Al2WO6 [#136], temperature: 300
functional: hybrid DFT (HSE06)
κ_L along c at 300 K (HSE06, phonon BTE): 11.53 W m⁻¹ K⁻¹

Zn2PI [Pna21], temperature: 300
functional: hybrid DFT (HSE06)
κ_L along c at 300 K (HSE06, phonon BTE): 0.69 W m⁻¹ K⁻¹

ThOs2P2 [#62], temperature: 300
functional: hybrid DFT (HSE06)
κ_L along c at 300 K (HSE06, phonon BTE): 11.10 W m⁻¹ K⁻¹

CaBeO2 [#152], temperature: 300
functional: hybrid DFT (HSE06)
κ_L along c at 300 K (HSE06, phonon BTE): 10.15 W m⁻¹ K⁻¹

rock salt magnesium oxide, temperature: 300
functional: hybrid DFT (HSE06)
κ_L along c at 300 K (HSE06, phonon BTE): 54.30 W m⁻¹ K⁻¹
measured: thermal conductivity = 38 W/(m K) (polycrystal, 311 K, spectroscopically pure)

ZnGeAs2 [P-4m2], temperature: 300
functional: hybrid DFT (HSE06)
κ_L along c at 300 K (HSE06, phonon BTE): 20.62 W m⁻¹ K⁻¹
measured: ZnGeAs2 (chalcopyrite, I-42d): thermal conductivity = 0.114 W/(cm K), or 11.4 W/(m K)

wurtzite BeS [P63mc], temperature: 300
functional: hybrid DFT (HSE06)
κ_L along c at 300 K (HSE06, phonon BTE): 128.78 W m⁻¹ K⁻¹

zirconium silicate [#141], temperature: 300
functional: hybrid DFT (HSE06)
κ_L along c at 300 K (HSE06, phonon BTE): 23.65 W m⁻¹ K⁻¹
measured: thermal conductivity = 4.8 W/(m K) (zircon, along c, 298 K)

AlSbO4 [Cmmm], temperature: 300
functional: hybrid DFT (HSE06)
κ_L along c at 300 K (HSE06, phonon BTE): 58.29 W m⁻¹ K⁻¹

rock salt calcium selenide [#225], temperature: 300
functional: hybrid DFT (HSE06)
κ_L along c at 300 K (HSE06, phonon BTE): 15.00 W m⁻¹ K⁻¹

Li5Cu4V3S12 [#16], temperature: 300
functional: hybrid DFT (HSE06)
κ_L along c at 300 K (HSE06, phonon BTE): 6.51 W m⁻¹ K⁻¹

3R-copper scandium oxide, temperature: 300
functional: hybrid DFT (HSE06)
κ_L along c at 300 K (HSE06, phonon BTE): 47.16 W m⁻¹ K⁻¹

zinc-blende GaN [F-43m], temperature: 300
functional: hybrid DFT (HSE06)
κ_L along c at 300 K (HSE06, phonon BTE): 226.37 W m⁻¹ K⁻¹
increase in lattice thermal conductivity on isotopic purification at 300 K (HSE06): 44.1 %
measured: GaN (P63mc): thermal conductivity = 2 W/(cm K) (single crystal, 1e+18 carriers per cm³, along c, 298 K, n-type, laser flash)

BaSnIr2O6 [#63], temperature: 300
functional: hybrid DFT (HSE06)
κ_L along c at 300 K (HSE06, phonon BTE): 2.79 W m⁻¹ K⁻¹

LiGeAsO5 [#2], temperature: 300
functional: hybrid DFT (HSE06)
κ_L along c at 300 K (HSE06, phonon BTE): 11.25 W m⁻¹ K⁻¹

MgGa2GeN4 [#121], temperature: 300
functional: hybrid DFT (HSE06)
κ_L along c at 300 K (HSE06, phonon BTE): 91.96 W m⁻¹ K⁻¹

Ag2AuIrS4 [#55], temperature: 300
functional: hybrid DFT (HSE06)
κ_L along c at 300 K (HSE06, phonon BTE): 17.13 W m⁻¹ K⁻¹

ScGa2RhO6 [#164], temperature: 300
functional: hybrid DFT (HSE06)
κ_L along c at 300 K (HSE06, phonon BTE): 18.86 W m⁻¹ K⁻¹